1. tetragonal GeN$_{8}$Si$_{3}$Zn$_{4}$ [P-4]: PBE0@PBE computed minimum direct energy gap 5.168 eV
2. tetragonal GeMg$_{2}$O$_{4}$Zn [P4mm]: PBEsol computed minimum direct energy gap 1.739 eV